gas-phase protolysis Si(CH3)3(N(CH3)2) + CH3SH → Si(CH3)2(N(CH3)2)(SCH3) + CH4 by PW6B95-D3(BJ)//ωB97X-D3(BJ) => reaction enthalpy at 298 K -77.5 kJ/mol
the reaction Ni(CH2CHCH2)2* → Ni(CH2CHCH2)(CH2CCH2)* + H* on Si-terminated NiSi2(111) precovered with 5.2 CH3 per nm², 1.15 nm² cell by harmonic transition-state theory on optB88-vdW//rev-vdW-DF2 (remark: the same calculation in rev-vdW-DF2 missed its lab check on clean surfaces' barriers; the surface itself rearranges; may be too fast, as any rise to the separated fragments isn't counted) => log10 of the forward rate constant in s⁻¹ (200 °C) -3.4, log10 of the forward rate constant in s⁻¹ (300 °C) -0.6, log10 of the forward rate constant in s⁻¹ (400 °C) 1.5, log10 of the reaction probability per collision from the gas (300 °C, if the layer doesn't block it) -5.1
ordered Hf$_{0.5}$Zr$_{0.5}$O$_2$ [Pc, #7], W$_\text{Hf}$-H$_\text{i}$, spin state with total moment 2 μB for defect charge +1 and 1 μB for defect charge 0, metastable form of the defect at charge +1 by DD-r2SCAN (remark: a lower electronic state was found; such values missed their lab check) => vertical photoionization energy (electron release from charge 0) 5.49 eV
wurtzite AlN [P63mc], Zr on Al's site next to interstitial N, charge +1, spin 1/2, about C1 symmetry, nucleus: Al with 4 N at 1.86 to 1.91 Å, 2.42 Å from the atom with the most spin by HSE06 (remark: the isotropic part lacks core polarization) => isotropic ²⁷Al hyperfine coupling a 37.3 MHz, axial ²⁷Al hyperfine coupling b (A∥ = a + 2b) 5.51 MHz
gas-phase oxidative addition NbCp(CO)3 + CH3CH2I → Nb(C2H5)CpI(CO)3 by ωB97X-D3(BJ) => C-I distance (broken bond, in the product) 3.38 Å, C-I Mayer bond order (broken bond, in the product) 0.00, Nb-C distance (new bond in the product) 2.37 Å, Nb-C Mayer bond order (new bond in the product) 0.92, Nb-I distance (new bond in the product) 2.84 Å, Nb-I Mayer bond order (new bond in the product) 0.98
perovskite CaTiO$_3$ with 1 La and 1 K co-substituted on the Ca site in 8 formula units, lowest arrangement found, stress-free, space group R3, pseudocubic axes a ≤ b ≤ c by r2SCAN+rVV10 (remark: not checked against measurements; the perovskite cell's tilts and polarity may come from its cation order; the cell is polar, so this may be a frozen ferroelectric's response; includes local shifts around the defects) => ionic polarization from formal charges 24.5 μC/cm²
bond scission of adsorbed CH$_3$CHCH$_2$ that gives CH$_3$CHCH* and H* on iridium (100) by rev-vdW-DF2 (remark: this method missed its lab check) => activation barrier from the adsorbed reactant 0.35 eV, energy of the transition state relative to the gas-phase reactant -1.34 eV
InGaZnO$_4$ [P2/m, #10], Si$_\text{Ga}$-V$_\text{In}$, ordered cation arrangement, at the In site with 6 O nearest neighbours, mean distance 2.19 Å, net magnetization 1 μB in charge state -1 and 0 μB in charge state -2 by HSE06 (remark: from an extrapolated curve; such values missed their lab check) => relaxation energy (charge -1, from the geometry of charge -2) 1.04 eV, Huang Rhys factor (charge -1, from the geometry of charge -2) 33
theta-Al$_2$O$_3$ [C2/m, #12], Hf$_\text{Al}$-H$_\text{i}$, ground-state structure at each charge state q by r2SCAN (remark: the supercell may bias an open shell's anisotropy; not checked against measurements) => slope of the formation energy with tensile biaxial strain in the (001) plane (charge -1, Fermi level at the valence band top) -268 meV/%, slope of the formation energy with tensile strain under uniaxial stress along [100] (charge -1, Fermi level at the valence band top) -57 meV/%
amorphous Pd$_{80}$Si$_{20}$ with one Pd atom replaced by B, average over sites by RPBE on r2SCAN geometries (remark: not checked against measurements; a learned potential made the glass) => substitution energy (against bulk B and bulk Pd) 1.09 eV
a-InGaZnO (In:Ga:Zn = 1:3:6), random O atom, non-defective by LAK with a full core hole on r2SCAN geometries (remark: such values missed their lab check; a learned potential made the glass) => centroid of the O K-edge absorption (over 528 to 548 eV, with 1 eV broadening, calibrated to ZnO's measured peak, mean over the 8 sites where it's bonded to 2 Ga and 1 Zn) 538.64 eV, centroid of the O K-edge absorption (over 528 to 548 eV, with 1 eV broadening, calibrated to ZnO's measured peak, mean over the 3 sites where it's bonded to 2 Ga and 2 Zn) 538.49 eV, centroid of the O K-edge absorption (over 528 to 548 eV, with 1 eV broadening, calibrated to ZnO's measured peak, mean over the 9 sites where it's bonded to 1 Ga and 2 Zn) 538.65 eV, centroid of the O K-edge absorption (over 528 to 548 eV, with 1 eV broadening, calibrated to ZnO's measured peak, mean over the 9 sites where it's bonded to 1 Ga and 3 Zn) 538.64 eV, centroid of the O K-edge absorption (over 528 to 548 eV, with 1 eV broadening, calibrated to ZnO's measured peak, mean over the 3 sites where it's bonded to 1 In and 2 Ga) 538.61 eV, centroid of the O K-edge absorption (over 528 to 548 eV, with 1 eV broadening, calibrated to ZnO's measured peak, mean over the 6 sites where it's bonded to 1 In, 1 Ga and 1 Zn) 538.40 eV
a-InZnO (In:Zn = 1:2), In atom (bonded to 6 O at 2.12 to 2.22 Å), sample 7, generated by quenching, no defect introduced by r2SCAN with semicore states (remark: such values missed their lab check, which had only other elements; a learned potential made the glass) => quadrupole coupling C_Q of ¹¹⁵In -187 MHz
TiN [Fm-3m, #225], Ir diffusion via vacancies, N-site substitutional–vacancy pair, vacancy also on the N site by optB86b-vdW on r2SCAN geometries (remark: the same calculation in r2SCAN missed its lab check) => activation energy of diffusion at a fixed vacancy concentration 3.11 eV
Zr atom dissolved interstitially in amorphous Ta$_{50}$Si$_{20}$N$_{30}$, optimized from starting points in the largest free-volume pockets, avg. over sites by r2SCAN (remark: a learned potential made the glass) => Bader charge of Zr (at rest) 1.62 e, Bader volume of Zr (at rest) 12.8 Å³, magnetic moment of Zr (at rest) 0 μB, distance from Zr to its nearest atom (at rest) 2.15 Å
Ru(chd)(CO)3 adsorbed on Ru(10-15) precovered with 5.9 CO per nm², 1.69 nm² cell, chd: 1,3-cyclohexadiene by r2SCAN+rVV10//rev-vdW-DF2 (remark: the same calculation in rev-vdW-DF2 missed its lab check on clean surfaces) => adsorption energy (negative if bound) -4.41 eV
GaAs [F-43m, #216], substitutional Be on the Ga site at the Ga core of a Lomer dislocation, Burgers vector 1/2⟨110⟩, line along ⟨110⟩, glide plane (001), core structure: 5/7 ring, one defect per 16.0 Å of line by HSE06 on r2SCAN geometries (remark: the same calculation in r2SCAN missed its lab check in Si; may be much too strong, as the cell's other dislocations add to the shear; only the best place tried, as it's hardly bound or is repelled; includes the potential of a charged line, which depends on the cell; the crystal between the cell's cores is strongly sheared) => binding energy to the dislocation (positive if they attract, charge -1) -0.06 eV
α-cristobalite SiO$_2$(101) with 4.9 × 10¹⁴ F atoms/cm², one impact of a neutral 25 eV Ar atom, θ = 0°, impact point 0.1 Å from the uppermost Si atom, impact parameter 0.72 Å to an F at +1.3 Å and 0.10 Å to an Si at −0.1 Å relative to the top, T$_s$ = 0 K by RPBE molecular dynamics (remark: not checked against measurements; one trajectory, not a mean) => number of the slab's bonds left broken (between the atoms that remain, after relaxing) 1, number of new bonds in the slab (between the atoms that remain, after relaxing) 2
the reaction Al(CH3CH(CH2)CH3)3* → Al(CH3CH(CH2)CH3)2* + CH3CH(CH2)CH3* on Al/Ni-terminated NiAl(110) precovered with 1.8 CH2CHCH2 per nm², 1.64 nm² cell by optB88-vdW//rev-vdW-DF2 (remark: the same calculation in rev-vdW-DF2 missed its lab check on clean surfaces' barriers; the barrier may be too high, as the path starts above the reactants' lowest state; the saddle has no imaginary mode on a rigid slab; the layer rearranges into a higher form than its reference, and a lower one may exist) => activation barrier from the adsorbed reactant 0.62 eV
Si [Fd-3m, #227], zirconium on the silicon site at the undissociated screw dislocation, Burgers vector 1/2⟨110⟩, line along ⟨110⟩, core structure: glide set, reconstructed with a double period, one defect per 15.4 Å of line by HSE06 on r2SCAN geometries (remark: the same calculation in r2SCAN missed its lab check) => binding energy to the dislocation (positive if they attract, charge 0) 1.96 eV
SiH$_3$CH$_3$ adsorbed on the Si-terminated (112) surface of tetragonal WSi$_2$ precovered with Si at 14.5 nm⁻², 1.24 nm² of surface per periodic cell by rev-vdW-DF2 (remark: the surface itself rearranges; the layer rearranges into a lower form than its reference; an adsorbed state may be short-lived; the search may have missed a lower arrangement of the layer) => net Bader charge on the adsorbate -0.03 e, work function change on adsorption -0.05 eV, highest harmonic wavenumber of the adsorbate 3018 cm-1
ordered Ga$_{0.25}$Al$_{0.75}$P [P-43m, #215], point defect Mo$_\text{Ga}$, ordered phase of the alloy by DD-RSH-CAM => highest stable charge 1 e, lowest stable charge -1 e
pristine (-111) facet of m-HfO$_2$, one impact of a neutral 25 eV Br atom, along the surface normal, aiming point 0.1 Å from the uppermost Hf atom, trajectory missing O at the top by 1.69 Å and Hf 0.9 Å below the top by 0.10 Å, 0 K slab by RPBE molecular dynamics (remark: not checked against measurements; one trajectory, not a mean) => greatest depth of the Br (below the host's highest atom, negative above it) -0.63 Å, greatest recoil energy of any of the slab's atoms 16.61 eV
chlorinated rutile TiO2(110), with 2.6 terminal Cl and 2.6 bridging Cl per nm², Ru atom (bonded to 4 O) of intact adsorbed RuO4, adsorption density 0.87 nm⁻² by r2SCAN on r2SCAN+rVV10 geometries (remark: less sure, as electrons probably drifted into a level that the hole pulls down) => Bader charge of Ru (with the core hole, counting its charge) 1.68 e, adsorbate's gain of Bader electrons with the core hole (which overstates the charge transfer) 0.82
a-InGaZnO (In:Ga:Zn = 2:3:1), O atom (bonded to 1 In and 2 Ga at 1.82 to 2.12 Å), sample 5, generated by quenching, no defect introduced by r2SCAN with semicore states (remark: such values missed their lab check; a learned potential made the glass) => quadrupole coupling C_Q of ¹⁷O 5.29 MHz
a-InGaZnO (In:Ga:Zn = 1:2:1), O atom (bonded to 2 Ga; 3.51 Å from the defect) at an O vacancy holding two H (charge 0; as two H on metals; the missing O was bonded to 2 In, 1 Ga and 1 Zn; nearest metals Zn at 2.1 Å, In at 2.2 Å, Ga at 2.3 Å, In at 2.4 Å and In at 3.3 Å) by LAK on r2SCAN geometries (remark: such values missed their lab check; a learned potential made the glass) => quadrupole coupling C_Q of ¹⁷O -4.44 MHz
gaseous Y(NH2)(NEtMe)2, name: amidobis(ethylmethylamido)yttrium by binary-encounter-Bethe (BEB) theory on G0W0 levels//ωB97X-D3(BJ) (remark: not checked against measurements) => total electron-impact ionization cross section at 50 eV 30.7 Å², total electron-impact ionization cross section at 70 eV 32.1 Å², total electron-impact ionization cross section at 100 eV 31.1 Å², total electron-impact ionization cross section at 200 eV 24.4 Å², total electron-impact ionization cross section at 500 eV 14.2 Å², total electron-impact ionization cross section at 1000 eV 8.58 Å²
MgO, Sc$_\text{Mg}$-Ti$_\text{Mg}$, charge 0, spin 3/2, about C2v symmetry, nucleus: Sc with 6 O at 2.12 to 2.22 Å, part of the defect, 2.71 Å from the atom with the most spin by PBEsol on HSE06 geometries (remark: not checked against measurements) => quadrupole coupling eQVzz/h of ⁴⁵Sc -0.64 MHz
CaF$_2$ [Fm-3m, #225], O$_\text{F}$-O$_\text{F}$, ground-state structure at each charge state q by HSE06 (remark: not checked against measurements) => transition level above valence band (+2/+1) 2.34 eV
Ni [Fm-3m, #225], (110)[001] shear loading, all other σ$_{ij}$ = 0 by PBEsol (remark: past the first instability in PBEsol) => distance between the Ni-Ni neighbours that the load stretches most (at 17.5% shear strain) 2.636 Å, distance between the Ni-Ni neighbours that the load stretches most (at 21% shear strain) 2.681 Å, distance between the Ni-Ni neighbours that the load stretches most (at 24.5% shear strain) 2.729 Å, distance between the Ni-Ni neighbours that the load stretches most (at 28% shear strain) 2.781 Å, distance between the Ni-Ni neighbours that the load stretches most (at 30% shear strain) 2.816 Å, distance between the Ni-Ni neighbours that the load stretches most (at 31.5% shear strain) 2.843 Å
the reaction Ta(CH3O)5* → Ta(CH3O)4* + CH3O* on N-terminated ε-TaN(10-11) by RPBE//rev-vdW-DF2 => activation barrier from the adsorbed reactant 0.23 eV, energy of the transition state relative to the gas-phase reactant -1.83 eV
gas-phase dissociation SbH2(NEt2) → SbH(NEt2) + H by B2GP-PLYP-D3(BJ)//ωB97X-D3(BJ) (remark: not checked against measurements) => bond dissociation energy at 0 K 2.52 eV
GaSb (F-43m) with Te on 6.25% of the Sb sites (1.1×10²¹ cm⁻³), periodic array of neutral dopants, at the undoped r2SCAN+rVV10 lattice, no spin-orbit coupling by LAK on r2SCAN geometries (remark: the same calculation in HSE06 missed its lab check; the sampled k-points may miss some valleys) => rise of the absorption edge (undoped host with as many electrons in jellium) 0.605 eV, optical effective mass (undoped host with as many electrons in jellium) 0.211 m_e, unscreened plasma energy (undoped host with as many electrons in jellium) 2.68 eV